[WC] RbLiCdF6 (P312): elastic stiffness coefficient c12 = 23.82 GPa
[r2SCAN+rVV10] MgB2GeO6 (R-3): average volume per atom = 8.6 A^3/atom
[MACE-MPA-0 (machine-learned potential)] Cu3Ir4Ga2 (P-3m1): lowest ω_opt(Γ) (< 0 if imaginary) = 71.48 cm-1
[MACE-MPA-0 (machine-learned potential)] Ca5VO6 (C2/m), uniaxial strain ε = -2% along [010] (remark: not the ground state; without LO-TO splitting): ω_max(Γ) = 442 cm-1
[PBEsol] BaBiO2I (Cmcm): E_form = -1.95 eV per atom
[HSE06+D3] As2Se3 (P-3m1), at 4 GPa: unit-cell parameter a = 3.671 Å, c = 9.108 Å, theoretical density = 6.041 g/cm³, nearest-neighbor distance averaged over all atoms = 2.601 Å, minimum first-shell distance around Se = 2.569 Å, longest Se bond length in the first coordination shell = 2.730 Å; vs experiment: As2Se3 (amorphous, glass) at ambient pressure: density = 4.64 g/cm³
[AM05] SnCSi (Imm2): electronic DOS in a window of about ±0.2 eV centered on the Fermi energy = 0.208 states/eV per atom
[vdW-DF3-opt2] Cs2NaAuO (P4/mmm) (remark: doubtful; without LO-TO splitting): ω_max(Γ) = 424 cm-1
[HSE06] Pb2SrS3 (Immm): E_form = -1.16 eV per atom
[WC] Sr2RuH6 (Fm-3m): calculated direct band gap = 2.213 eV
[LDA] tin sesquiselenide (R-3m) (remark: without LO-TO splitting): ω_max(Γ) = 209 cm-1
[LDA] Mo2InGaO6 (Pm): electronic DOS in a window of about ±0.4 eV centered on the Fermi energy = 0.627 states/eV per atom, largest atomic spin magnetic moment = 1.739 Bohr magnetons